Simulation summary

* B1 KF(100)/SiO2(101) [P43212] heterojunction, lattice match 2: r2SCAN+rVV10 with HSE06 band edges VBO (KF − SiO2) 1.33 eV, CBO (KF − SiO2) 2.14 eV
* cubic MgAl2O4(111)/orthorhombic ScAlN2(100) [wurtzite (11-20)] heterojunction: r2SCAN+rVV10 with HSE06 band edges VBO (MgAl2O4 − ScAlN2) -3.27 eV, CBO (MgAl2O4 − ScAlN2) -0.206 eV
* orthorhombic Ba2In2O5(100)/tetragonal CdGeAs2(101) heterojunction: r2SCAN+rVV10 with HSE06 band edges VBO (Ba2In2O5 − CdGeAs2) -0.709 eV, CBO (Ba2In2O5 − CdGeAs2) 1.02 eV
* Fm-3m CdF2(111) on I41/amd HfSiO4(100): r2SCAN+rVV10 with HSE06 band edges VBO (CdF2 − HfSiO4) -0.696 eV, CBO (CdF2 − HfSiO4) -2.76 eV
* Pnma SrHfO3(001) on P31c Ge3N4(10-10): r2SCAN+rVV10 with HSE06 band edges VBO (SrHfO3 − Ge3N4) -0.220 eV, CBO (SrHfO3 − Ge3N4) 1.70 eV
* antifluorite Na2O(110)/cubic SiGe(110) heterojunction: r2SCAN+rVV10 with HSE06 band edges VBO (Na2O − SiGe) -3.54 eV, CBO (Na2O − SiGe) -0.956 eV
* cubic NaBr(100)/rhombohedral perovskite CsGeI3(11-20) heterojunction, lattice match 2: r2SCAN+rVV10 with HSE06 band edges VBO (NaBr − CsGeI3) -1.61 eV, CBO (NaBr − CsGeI3) 2.66 eV
* Pnma SnS(100) on Pnma SnSe(100): r2SCAN+rVV10 with HSE06 band edges VBO (SnS − SnSe) -0.0423 eV, CBO (SnS − SnSe) 0.204 eV